Crystal  Space group  Theory  Remark  E$_{form}$ [eV/atom]
Re3Ag  Cmmm  DFT (LDA)  -  0.46
MgCd2Te3  Pm  optB86b-vdW  doubtful: it includes the strain energy of another functional's geometry  -0.53